Calculated properties

Ti2Ag in I4/mmm, Zn substituting for Ti, 1 in 18 by HSE06 → density of states within about 0.4 eV of the Fermi level 0.419 states/eV per atom
S₈TaVW₂ in No. 156 by PBEsol → density of states within about 0.4 eV of the Fermi level 0.289 states/eV per atom, spin polarisation near the Fermi level -14.68 %, largest spin moment on one atom 1.038 μB
CNSc₄ in No. 10, neutral N interstitial, simulation box of 24 atoms by PBEsol → density of states within about 0.4 eV of the Fermi level 0.756 states/eV per atom
HfNi2ZnAl4 in I4/mmm, neutral Hf vacancy, 32-atom cell by HSE06 → density of states within about 0.4 eV of the Fermi level 0.286 states/eV per atom